harmonic transition-state theory on rev-vdW-DF2 run on CH3C(O)NCH2* + O* -> CH3C(O)NCH* + OH* on Ru (0001) (remark: this method missed its lab check on barriers) finished: log10 of the forward rate constant in s⁻¹ at 200 °C, per site at unit coverages = -2.7, log10 of the forward rate constant in s⁻¹ at 300 °C, per site at unit coverages = 0.1, log10 of the forward rate constant in s⁻¹ at 400 °C, per site at unit coverages = 2.1, log10 of the reverse rate constant in s⁻¹ at 300 °C, per site at unit coverages = 5.4
harmonic transition-state theory on rev-vdW-DF2 run on surface dissociation step CH3NH* + * → CH3N* + H* on Al/Ir-terminated IrAl(110) (remark: this method missed its lab check on barriers) finished: log10 of the forward rate coefficient in s⁻¹ at 200 °C = 6.3, log10 of the forward rate coefficient in s⁻¹ at 300 °C = 7.6, log10 of the forward rate coefficient in s⁻¹ at 400 °C = 8.5, log10 of the reverse rate constant in s⁻¹ at 300 °C, per site at unit coverages = 3.0
harmonic transition-state theory on r2SCAN+rVV10//rev-vdW-DF2 run on elementary step CH3CCCCH2* + * → CH3CCCCH* + H* on Mo(110) (remark: the same calculation in rev-vdW-DF2 missed its lab check on barriers) finished: log10 of the forward rate coefficient in s⁻¹ at 200 °C = 10.6, log10 of the forward rate coefficient in s⁻¹ at 300 °C = 11.0, log10 of the forward rate coefficient in s⁻¹ at 400 °C = 11.2, log10 of the reverse rate constant in s⁻¹ at 300 °C, per site at unit coverages = 2.7
harmonic transition-state theory on optB88-vdW//rev-vdW-DF2 run on reaction Ti(N(CH3)2)2(HCl)(NH2)Cl* → Ti(N(CH3)2)2(NH2)Cl* + HCl* on N/Ti-terminated TiN(100) (remark: the same calculation in rev-vdW-DF2 missed its lab check on barriers; freeing the products takes more than this barrier; only an estimate, as no saddle converged; a reactant or product has no intact minimum) finished: log10 of the forward rate coefficient in s⁻¹ at 200 °C = 10.8, log10 of the forward rate coefficient in s⁻¹ at 300 °C = 11.1, log10 of the forward rate coefficient in s⁻¹ at 400 °C = 11.4
harmonic transition-state theory on r2SCAN+rVV10//rev-vdW-DF2 run on the reaction Ni(cyclo[CCHCHCHCH])(CH2CHCH2)* → Ni(CH2CHCH2)* + cyclo[CCHCHCHCH]* on Si-terminated NiSi2(111) (remark: the same calculation in rev-vdW-DF2 missed its lab check on barriers; the barrier may be far too high, as the path may not begin at the reactant's lowest pose) finished: log10 of the forward rate coefficient in s⁻¹ at 200 °C = 5.9, log10 of the forward rate coefficient in s⁻¹ at 300 °C = 7.4, log10 of the forward rate coefficient in s⁻¹ at 400 °C = 8.4, log10 of the reverse rate constant in s⁻¹ at 300 °C, per site at unit coverages = 2.6
harmonic transition-state theory on r2SCAN+rVV10//rev-vdW-DF2 run on reaction cyclo[C(CH2CH3)CH2CH2CHCH]* → EtCpH* + H* on Rh(211), EtCpH: 1-ethylcyclopentadiene (remark: the same calculation in rev-vdW-DF2 missed its lab check on barriers; the slab's lower magnetic state isn't used) finished: log10 of the forward rate coefficient in s⁻¹ at 200 °C = 11.9, log10 of the forward rate coefficient in s⁻¹ at 300 °C = 12.1, log10 of the forward rate coefficient in s⁻¹ at 400 °C = 12.2, log10 of the reverse rate constant in s⁻¹ at 300 °C, per site at unit coverages = 6.6
harmonic transition-state theory on RPBE//rev-vdW-DF2 run on elementary step SiHF3* + * → SiHF2* + F* on Ir(111) (remark: it probably has a faster way to split; the reactant is unbound in this method, so this means little) finished: log10 of the forward rate coefficient in s⁻¹ at 200 °C = -2.7, log10 of the forward rate coefficient in s⁻¹ at 300 °C = -0.2, log10 of the forward rate coefficient in s⁻¹ at 400 °C = 1.6
harmonic transition-state theory on RPBE//rev-vdW-DF2 run on the reaction SiH2F* → SiHF* + H* on Si-terminated tetragonal MoSi2(112) (remark: the path may rise further; only an estimate, as no saddle converged) finished: log10 of the forward rate coefficient in s⁻¹ at 200 °C = 4.8, log10 of the forward rate coefficient in s⁻¹ at 300 °C = 6.1, log10 of the forward rate coefficient in s⁻¹ at 400 °C = 7.0, log10 of the reverse rate constant in s⁻¹ at 300 °C, per site at unit coverages = 5.2
harmonic transition-state theory on rev-vdW-DF2 run on surface dissociation step SiHCl3* + * → SiCl3* + H* on Ni/Si-terminated NiSi(111) (remark: this method missed its lab check on barriers) finished: log10 of the forward rate coefficient in s⁻¹ at 200 °C = 8.9, log10 of the forward rate coefficient in s⁻¹ at 300 °C = 9.4, log10 of the forward rate coefficient in s⁻¹ at 400 °C = 9.8, log10 of the reverse rate constant in s⁻¹ at 300 °C, per site at unit coverages = -1.6, log10 of the reaction probability per gas-surface collision at 300 °C = -3.3
harmonic transition-state theory on rev-vdW-DF2 run on surface dissociation step CH3C(CH)NCCHN* + * → CH3C(C)NCCHN* + H* on Al/Co-terminated CoAl(110) (remark: this method missed its lab check on barriers) finished: log10 of the forward rate coefficient in s⁻¹ at 200 °C = 11.8, log10 of the forward rate coefficient in s⁻¹ at 300 °C = 12.3, log10 of the forward rate coefficient in s⁻¹ at 400 °C = 12.6, log10 of the reverse rate constant in s⁻¹ at 300 °C, per site at unit coverages = 7.5
harmonic transition-state theory on optB88-vdW//rev-vdW-DF2 run on dissociation of adsorbed CH3CCH into CH2CCH* and H* on Si-terminated TaSi2(10-12) (remark: the same calculation in rev-vdW-DF2 missed its lab check on barriers) finished: log10 of the forward rate coefficient in s⁻¹ at 200 °C = 6.1, log10 of the forward rate coefficient in s⁻¹ at 300 °C = 7.2, log10 of the forward rate coefficient in s⁻¹ at 400 °C = 8.0, log10 of the reaction probability per gas-surface collision at 300 °C = 0.0
harmonic transition-state theory on rev-vdW-DF2 run on the reaction WF6* + SiCl3* → WF5* + SiCl3F* on Si-terminated tetragonal WSi2(112) (remark: this method missed its lab check on barriers; a much lower path may exist; further bonds break past the saddle) finished: log10 of the forward rate constant in s⁻¹ at 200 °C, per site at unit coverages = -5.5, log10 of the forward rate constant in s⁻¹ at 300 °C, per site at unit coverages = -2.4, log10 of the forward rate constant in s⁻¹ at 400 °C, per site at unit coverages = -0.2, log10 of the reverse rate constant in s⁻¹ at 300 °C, per site at unit coverages = -1.8